DFT results

tantalum nitride in P-6m2, hexagonal, vacancy-mediated migration of Sn, occupying the N lattice site, associated with a missing N atom / optB86b-vdW on r2SCAN geometries (remark: the same calculation in r2SCAN missed its lab check; may not be converged with the cell's size; a structure wasn't relaxed in its final electronic state) / E$_a$ for diffusion at constant c$_v$ 3.69 eV